DFT results

At the HSE06 level, Hg_C in cubic diamond (carbon) (charge +1, spin 3/2, about Td symmetry, nucleus: C with 4 C at 1.49 to 1.56 Å, 1.49 Å from the atom with the most spin, mean of 12 alike) shows a smallest-magnitude principal value of the ¹³C hyperfine tensor of -3.87 MHz, a ¹³C hyperfine tensor eigenvalue with the second-largest absolute value of -5.53 MHz, a principal ¹³C hyperfine coupling constant of largest magnitude of -6.51 MHz and a core spin-polarisation contribution to the ¹³C Fermi contact term of 0.06 MHz.

According to HSE06, Be on Si's site in 4H-SiC (space group P63mc) (4H polytype, charge -1, spin 1/2, on the hexagonal site of Si, about Cs symmetry, nucleus: C with 3 Si at 1.85 to 1.86 Å, with the most spin) has a smallest-magnitude principal value of the ¹³C hyperfine tensor of 21.6 MHz, a ¹³C hyperfine tensor eigenvalue with the second-largest absolute value of 21.7 MHz, a principal ¹³C hyperfine coupling constant of largest magnitude of 179 MHz and a core spin-polarisation contribution to the ¹³C Fermi contact term of -60.3 MHz.